Crystal & Space group & System & Method & Remark & ²⁵Mg principal hyperfine coupling constant of smallest magnitude [MHz] & ²⁵Mg HFC principal component A$_{ii}$ (middle in magnitude) [MHz] & ²⁵Mg principal hyperfine coupling constant of largest magnitude [MHz] \\
\hline
MgO & Fm-3m, no. 225 & nitrogen at the oxygen position neighboring gallium at the magnesium position ($\mathrm{N_{O}}$–$\mathrm{Ga_{Mg}}$), charge +1, spin 1/2, about C2v symmetry, nucleus: Mg with 5 O at 2.04 to 2.13 Å and 1 N at 2.17 Å, 2.17 Å from the atom with the most spin, mean of 4 alike & DFT-HSE06 & the isotropic part lacks core polarization & 0.67 & 0.69 & -2.36 \\